Formula & Symmetry & System & Theory & Remark & E$_{f}$ [eV] \\
\hline
Ga$_{4}$InLa$_{2}$Pt$_{3}$ & #115 & neutral Pt self-interstitial, 30-atom supercell, elemental reference states & r2SCAN+SOC & doubtful: it includes the strain energy of another functional's geometry & 0.65 \\
Ti2Ir2Co2GaAl & P-4m2 & neutral Al-on-Ga antisite, 32-atom cell, from the pure elements & r²SCAN & doubtful: it includes the strain energy of another functional's geometry & -0.74 \\
Lu$_{2}$O$_{4}$Sr & #63 & neutral Kr interstitial defect, 28-atom supercell, elemental reference states & PET-OMat-S (machine-learned potential) & - & 6.64 \\
Ge$_{3}$Sb$_{2}$Se$_{3}$Te$_{3}$ & #1 & neutral O interstitial defect, 33-atom supercell, elemental reference states & PBEsol & doubtful: it includes the strain energy of another functional's geometry & -0.97 \\
SiTiW & #62 & neutral Si vacancy, 24-atom supercell, elemental reference states & r2SCAN-L & doubtful: it includes the strain energy of another functional's geometry & 3.37 \\
HfSn3S6Se2 & P3m1 & neutral Sn interstitial, 36-atom cell, from the pure elements & vdW-DF2 & doubtful: it includes the strain energy of another functional's geometry & 0.94 \\
IrCoNi2Al4 & I4mm & neutral Al-on-Ir antisite, 32-atom cell, from the pure elements & PBEsol & - & 2.13 \\
C$_{2}$SbSc$_{3}$ & #194 & neutral Sc vacancy (3-fold site), 36-atom supercell, elemental reference states & r²SCAN & - & 6.23 \\
CdAt2 & - & neutral At vacancy in a sheet, 36-atom cell, At-rich & PBEsol & - & 2.10 \\
Mo$_{2}$S$_{6}$Sn & #156 & neutral S vacancy (site 4 of 6), 36-atom supercell, elemental reference states & r2SCAN+rVV10 & - & 3.74 \\
AlBa$_{2}$In$_{7}$ & #115 & neutral In-on-Al antisite, 40-atom supercell, elemental reference states & MS-PBEl & doubtful: it includes the strain energy of another functional's geometry & -0.39 \\
FeHO$_{2}$ & #1 & neutral O vacancy (site 3 of 4), 32-atom supercell, elemental reference states & r2SCAN+rVV10 & - & 4.05 \\
Fe$_{4}$P$_{12}$Th & #204 & neutral Fe vacancy, 34-atom supercell, elemental reference states & r²SCAN & - & 4.91 \\
Ge$_{2}$PbSr$_{2}$ & #65 & neutral Pb vacancy, 30-atom supercell, elemental reference states & MACE-MPA-0 (machine-learned potential) & - & 0.56 \\
BaMnP$_{2}$Rh & #119 & neutral P-on-Mn antisite, 25-atom supercell, elemental reference states & LDA & doubtful: it includes the strain energy of another functional's geometry & 1.89 \\
PtPd3Ni4Si8 & Pm & neutral Si vacancy (site 5 of 6), 32-atom cell, from the pure elements & OFR2 & doubtful: it includes the strain energy of another functional's geometry & 1.26 \\
Ba2CaPt7Al2 & R-3m & neutral Pt-on-Al antisite, 48-atom cell, from the pure elements & PET-OMat-S (machine-learned potential) & - & 1.87 \\
CoGa4Al & I4/mcm & neutral Ga-on-Al antisite, 24-atom cell, from the pure elements & PET-MAD-S 1.6 (machine-learned potential) & - & 0.24 \\
CrF$_{6}$InSc & #5 & neutral F self-interstitial, 27-atom supercell, elemental reference states & LDA & doubtful: it includes the strain energy of another functional's geometry & -4.01 \\
NiPd$_{3}$Sb$_{8}$ & #148 & neutral Sb-on-Pd antisite, 24-atom supercell, elemental reference states & PET-OMAD-S (machine-learned potential) & - & 1.90 \\
Co2PtNi3 & Amm2 & neutral Pt vacancy, 36-atom cell, from the pure elements & PBEsol & - & 1.94 \\
Al$_{4}$Fe$_{2}$Sc & #139 & neutral Sc-on-Al antisite, 28-atom supercell, elemental reference states & r²SCAN & - & 1.08 \\
Br$_{4}$FeLi$_{2}$ & #65 & neutral Li vacancy, 28-atom supercell, elemental reference states & r2SCAN+rVV10 & - & 2.59 \\
Co$_{4}$PdTi$_{5}$ & #123 & neutral Co vacancy (site 1 of 2), 40-atom supercell, elemental reference states & PET-OMat-S (machine-learned potential) & - & 1.35 \\
Cd$_{4}$HgMgS$_{6}$ & #8 & neutral Hg-on-Cd antisite (site 1 of 4), 36-atom supercell, elemental reference states & mBEEF & doubtful: it includes the strain energy of another functional's geometry & 1.23 \\
Cd$_{6}$HgSe$_{7}$ & #160 & neutral Li interstitial defect, 42-atom supercell, elemental reference states & vdW-DF3-opt2 & doubtful: it includes the strain energy of another functional's geometry & -0.86 \\
Ti3Pd4 & R-3 & neutral Ti vacancy, 28-atom cell, Pd-rich & LDA & doubtful: it includes the strain energy of another functional's geometry & 0.86 \\
AsCaMg$_{2}$Sb & #156 & neutral Sb vacancy, 45-atom supercell, elemental reference states & r2SCAN+rVV10+SOC & doubtful & 3.53 \\
N$_{4}$Si$_{2}$Sn & #9 & neutral Sn vacancy, 28-atom supercell, elemental reference states & LAK & doubtful: it includes the strain energy of another functional's geometry & 6.58 \\
CCdTi$_{2}$ MAX phase & - & neutral O interstitial defect, 32-atom supercell, elemental reference states & r²SCAN & - & -3.67 \\
NbMo2Se4Te2 & - & neutral Te vacancy in a sheet, 27-atom cell, from the pure elements & r²SCAN & - & 1.87 \\
As$_{3}$B$_{2}$In$_{2}$P & #8 & neutral As vacancy (next to 2 B), 32-atom supercell, elemental reference states & vdW-DF-cx & doubtful: it includes the strain energy of another functional's geometry & 0.81 \\